DFT results

rutile (O2Ti), Cu_{Ti}, charge 0, spin 3/2, about C1 symmetry, nucleus: Cu with 6 O at 1.96 to 1.99 Å, part of the defect and with the most spin by PBEsol on HSE06 geometries (remark: transition-metal guests' couplings missed their lab check; a lower, rearranged state exists; the orbital term is left out, and may be large) → dipolar ⁶³Cu hyperfine coupling A_dip (A∥ = A_iso + 2A_dip) -6.26 MHz
Si2N2O [Cmc21], Cu on Si's site, charge +1, spin 2, about C1 symmetry, nucleus: Cu with 1 O at 1.78 Å and 3 N at 1.85 to 1.97 Å, part of the defect and with the most spin by PBEsol on HSE06 geometries (remark: transition-metal guests' couplings missed their lab check; the orbital term is left out, and may be large) → dipolar ⁶³Cu hyperfine coupling A_dip (A∥ = A_iso + 2A_dip) -20.0 MHz
α-quartz O2Si [P3221], Cu_{Si}, charge -1, spin 1, about C2 symmetry, nucleus: Cu with 4 O at 1.81 to 1.82 Å, part of the defect and with the most spin by PBEsol on HSE06 geometries (remark: transition-metal guests' couplings missed their lab check; the orbital term is left out, and may be large) → dipolar ⁶³Cu hyperfine coupling A_dip (A∥ = A_iso + 2A_dip) 48.1 MHz
wurtzite OZn, Cu_{Zn}-v_{Zn} pair, charge 0, spin 3/2, about C1 symmetry, nucleus: Cu with 4 O at 1.82 to 1.94 Å, part of the defect and with the most spin by DD-PBE0 on HSE06 geometries (remark: transition-metal guests' couplings missed their lab check; sensitive to the k-mesh; rough, as it's sensitive to the k-mesh; the orbital term is left out, and may be large) → dipolar ⁶³Cu hyperfine coupling A_dip (A∥ = A_iso + 2A_dip) -26.7 MHz